First-principles data

We ran scalar-relativistic ωB97M-V on a single gas-phase pair of neutral Ca and Cr atoms (lowest electronic state found, relative to the separate atoms) (remark: not checked against measurements) and found that its interaction energy (1.1 Å apart) is 46.01 eV, its interaction energy (1.2 Å apart) is 30.04 eV, its interaction energy (1.3 Å apart) is 19.67 eV, its interaction energy (1.4 Å apart) is 13.01 eV, its interaction energy (1.5 Å apart) is 8.845 eV and its interaction energy (1.6 Å apart) is 6.342 eV. When an interstitial Ta atom in beta-Si3N4 (P6_3/m, hexagonal) (charge +2, spin 3/2, about S6 symmetry, nucleus: N with 3 Si at 1.70 to 1.74 Å, 4.47 Å from the atom with the most spin, mean of 6 alike) is calculated with PBEsol on HSE06 geometries, the isotropic ¹⁴N hyperfine coupling a is 0.64 MHz, the axial ¹⁴N hyperfine coupling b (A∥ = a + 2b) is 0.12 MHz, the quadrupole coupling eQVzz/h of ¹⁴N is -2.23 MHz and the net spin on the atom (in its Voronoi cell) is 0.004 electrons.